Computed values

## elementary step CH3C(CH2)NH* → CH3C(CH2)N* + H* at the Ni/Si-terminated (111) surface of NiSi
rev-vdW-DF2 results
remark: not checked against measurements
reaction energy at infinite separation of the adsorbed species: -0.07 eV

## arsenic-substituted Al0.75Sc0.25N in the wurtzite structure at an anion-site concentration of 8.33%, stress-free, Al36Sc12N44As4 SQS supercell, one configuration
GGA-PBEsol results
remark: the same calculation in r2SCAN+rVV10 missed its lab check
thickness-extensional coupling factor squared, k_t²: 15.4 %

## (10-14)[1-210] symmetric tilt GB in hcp Ti
LDA + Landauer transport results
remark: the same calculation in r2SCAN missed its lab check; its magnetic state is unsure
RA: 2.25 fΩ m²
mean electron reflectivity: 61.4 %
area-normalized Landauer conductance: 0.2734 ×10¹⁵ S/m²

## a-HfO2 with a surface OH coverage of 6.7 per nm², reaction Hf(NEtMe)4 → HfC12H32N4(H)* (in which the surface's O-H bond parts, with what it took from the surface in brackets; Hf(NEtMe)4 = tetrakis(ethylmethylamido)hafnium) at a full inhibitor layer of bis(dimethylamino)dimethylsilane (bound by SiMe2(NMe2)2 + H* → SiC4H12N* + C2H7N; 1.7 per nm²), less one molecule per cell,, cell footprint 1.19 nm²
optB88-vdW//r2SCAN+rVV10 results
remark: not checked against measurements; crowded by its periodic images; one patch of a glass that a learned potential made
activation energy from the adsorbed state: 0.08 eV

## an O vacancy with added F near the interface of amorphous Al2O3 on amorphous InGaZn4O7, 0.1 Å into the amorphous Al2O3 from interface 1
r²SCAN results
remark: one site in one model; a nearby site is lower; a lower state of another sort isn't counted; a lower structure may be missing; not checked against measurements
binding energy of F relative to a free F atom (positive if bound), Fermi level at the VBM of amorphous InGaZn4O7: 4.48 eV
E_bind of F (isolated-atom reference, positive = stable against loss of the atom), E_F at mid-gap of amorphous InGaZn4O7: 5.14 eV
F binding energy with E_F at the conduction band edge of a-InGaZn4O7 (free-atom reference, positive = bound): 5.80 eV

## non-crystalline InGaZnO4 formed by cooling at 3 kelvin per picosecond, O atom (bonded to 1 In, 1 Ga and 2 Zn; 3.92 Å from the defect) at interstitial H (charge +1; as a hydroxyl; nearest metals Ga at 2.5 Å, Zn at 2.7 Å, Zn at 2.7 Å, In at 2.8 Å and Zn at 2.8 Å)
r²SCAN results
remark: such values missed their lab check; a learned potential made the glass
oxygen-17 quadrupolar coupling C_Q: 2.94 MHz
EFG asymmetry parameter η: 0.78

## elementary step *SiI + *H → *HI + *Si on the Si-terminated (011) surface of PtSi (b < a < c setting)
optB88-vdW//rev-vdW-DF2 results
remark: not checked against measurements
reaction energy at infinite separation of the adsorbed species: 1.73 eV

## NH2 adsorbed on Ru(0001) precovered with 5.9 O per nm², 1.02 nm² cell
rev-vdW-DF2 results
remark: this method missed its lab check on clean surfaces
E_form using NH3 gas and H2 gas as references: -0.51 eV
change in adsorption energy relative to the clean surface (positive = weaker binding): 0.23 eV

## diamond cubic Si, Al_Si-Ni_i complex, charge 0, spin 1/2, about Cs symmetry, nucleus: Si with 4 Si at 2.36 Å, 5.88 Å from the atom with the most spin, mean of 2 alike
r2SCAN on HSE06 geometries results
remark: the isotropic part lacks core polarization
A_iso(²⁹Si): -12.4 MHz
axial component b of the ²⁹Si hyperfine tensor (A∥ = a + 2b): -2.68 MHz

## bare Co(0001), C atom (in C10H9Ru; bonded to 2 C and Ru, and to 3 Co of the surface) of reacted RuCp2 (split into C10H9Ru (on Co) and H (on Co)), coverage 1.19 per nm²
RPBE ΔSCF on r2SCAN+rVV10 geometries results
remark: not checked against measurements; other products may be lower
ΔBE(C 1s) vs. C bonded to H, 2 C and Ru in RuCp2(g) after adding Φ of the adsorbate-free surface: -0.91 eV

## sphalerite-structure GaN:Gd (25 at.% of cations), stress-free, Ga36Gd12N48 SQS supercell, one configuration
r2SCAN+rVV10 results
V per cation: 25.79 Å^3

## non-crystalline In–Ga–Zn oxide with [In]:[Ga]:[Zn] = 10:1:1, O atom (bonded to 2 In, 1 Ga and 1 Zn; 3.94 Å from the defect) at interstitial H (charge -1; as H on metal; nearest metals In at 1.8 Å, In at 1.9 Å, Ga at 3.1 Å, Ga at 3.3 Å and In at 3.3 Å)
r²SCAN results
remark: such values missed their lab check; a learned potential made the glass; usually not the lowest form at this charge; includes a lasting rearrangement of the glass
oxygen-17 quadrupolar coupling C_Q: -2.95 MHz
EFG asymmetry parameter η: 0.79

## RhCl(CO)2* + Si* → Rh(CO)2* + SiCl* on Rh(111)
optB88-vdW//rev-vdW-DF2 results
remark: this method puts whole depositions too far uphill
reaction energy at infinite separation of the adsorbed species: -0.26 eV

## amorphous SiO2 surface at a coverage of 4.1 OH per nm², surface O atom (bonded to Si, and to Hf of the adsorbate; 0.7 Å below the adsorbate-free surface's top heavy atom; one of 2 alike) beside the adsorbed product of the step O-H* + O-Hf(MeCp)2(OMe)* → (O)2Hf(MeCp)2* + MeOH (earlier: Hf(MeCp)2Me(OMe) binds at O-H and loses Me as CH4), areal coverage of 0.69 per square nanometer
r2SCAN on r2SCAN+rVV10 geometries results
remark: one small patch, and a learned potential made the glass; the surface is metastable, as it has a lower form; the product may have lower forms
Bader atomic charge q(O) in the electronic ground state: -1.48 e
q_Bader(O) with the core hole (hole charge included): -0.84 e

## substitutional N at the O site in amorphous In2O3, site-averaged value
HSE results
remark: a learned potential made the glass; not checked against measurements, and a related check on crystals missed; the sites that gave a value needn't be typical
V_O filling energy per ½N2 (charge 0 vacant, -1 occupied, ε_F at the CBM, negative if energy is released): 1.13 eV
V_O filling energy per ½N2 (charge +2 vacant, -1 occupied, ε_F at the CBM, negative if energy is released): 2.21 eV

## GaEt3 adsorbed on bare Ge(100), with buckled dimers (p(2×2)), coverage 0.78 × 10¹⁴ cm⁻², molecular state
r2SCAN+rVV10 results
remark: this method missed its lab check; at best metastable, as a reacted form is lower in r2SCAN+rVV10
energy of adsorption, negative when adsorption is favorable: -1.25 eV